Compound; Space group; Case; Method; Remark; Result
trigonal HfZr4S3Se7; P3m1, No. 156; -; rVV10; without LO-TO splitting; highest-frequency Γ mode without LO–TO splitting 304 cm⁻¹
tetragonal Ti2NiAl8; P4/mmm, No. 123; -; r²SCAN+SOC; -; electronic density of states near the Fermi level (within about 0.4 eV) 0.451 states/eV per atom
monoclinic RbK2TlBr4; P2/m, No. 10; (001)-plane biaxial strain: +1.2%; DFT (r2SCAN); -; "min. optical phonon freq. at Γ (imag. as negative) 30.32 cm⁻¹; direction-averaged optical dielectric constant 2.819; polarization-averaged long-wavelength refractive index 1.679"
tetragonal CaGa2SiP4; I-42m, No. 121; -; OFR2; -; harmonic mean of the directional hole effective masses 0.501 m0
cubic Rb2PtF6; Fm-3m, No. 225; -; DD-r²SCANH; -; calculated Eg (direct) 8.556 eV
cubic BaCaAuAs; F-43m, No. 216; -; DFT (r2SCAN); -; "density 6.678 g/cm³; average nearest-neighbor distance ⟨dNN⟩ 3.311 angstrom; cell parameter a 7.646 angstrom; mean distance between the arsenic site and the 8 closest atoms 3.311 angstrom"
Ba2SrCa; Pmmm; -; TM; -; "electronic density of states near the Fermi level (within about 0.2 eV) 1.261 states/eV per atom; average electron speed at the Fermi level 2.735 10⁵ m/s"
MgCd2ZnTe4; Cm; -; DFT (PBEsol); doubtful; static dielectric constant 10.5
rhombohedral Ga6Si5; R-3c, No. 167; -; DFT-LDA; doubtful: the result may owe much to the strain of another method's geometry; calculated band-gap energy 0.20 eV
trigonal MoZnInF6; P312, No. 149; -; r²SCAN+rVV10; -; V/N 16.7 Å^3/atom
trigonal MgPb3Sn2Se6; P3m1, No. 156; -; PET-OMAD-S (machine-learned potential); -; V/N 26.3 Å^3/atom
monoclinic NbWTiC3; Cm, No. 8; -; WC; doubtful: it includes the strain energy of another functional's geometry; ΔHf -0.20 eV/atom